First-principles data

crystal  space group  case  experimental value  theory  remark  result
Co₂RhRu  #123  -  -  optB88-vdW  -  density of states N(E) averaged over approximately E_F ± 0.2 eV 1.353 states/eV per atom; ⟨v_F⟩ 3.273 10⁵ m/s; spin polarization P close to the Fermi level -18.65 %; highest spin magnetic moment among all atomic sites 1.041 Bohr magnetons
W  Im-3m  (110) surface, 4.5 Å film  W (Im-3m): mean surface energy = 2.8 J/m² (crystal-vapor)  EAM (force field)  -  specific surface energy 2.29 J/m²
2H-aluminum nitride  -  In-on-Al substitution, on 1 of 18 sublattice sites  -  DFT (LDA)  doubtful: it includes the strain energy of another functional's geometry  substitution energy E_sub 3.73 eV
Si5C  I-4m2  (100) surface, 7.1 Å film, hydrogen-capped  -  DFT (LDA)  -  EA 4.12 eV